First-principles data

Pb3SeTe2 (10-10) surface (No. 164), 15.5-Å-thick slab; PBEsol; conduction band minimum below the vacuum level: 4.0 eV
MgHg2Zn3O6 (magnesium mercury zinc oxide) (No. 5), (100) slab, 10.1-Å-thick slab; PBE; conduction band minimum below the vacuum level: 5.1 eV
aluminum monoxycarbide (Al2CO) (No. 187), (11-20) slab, 5.2-Å-thick slab; r2SCAN+rVV10; conduction band minimum below the vacuum level: 2.9 eV
Ge3C (11-20) surface (No. 156), 7.2-Å-thick slab; PBEsol; conduction band minimum below the vacuum level: 4.3 eV